Simulation summary

Formula; Case; Functional; Remark; Cl-In distance in the product between the atoms that were meant to bond [Å]; Length of the S–O bond formed in the reaction, in the product geometry [Å]
bare bixbyite In2O3(111); ligand transfer O* + SO2Cl2 → O-SO2Cl* + Cl*, which hands Cl to a top In atom (originally bonded to 5 O), 1.78 nm² cell; r2SCAN+rVV10; the ligand ends on another atom; 4.30; 1.54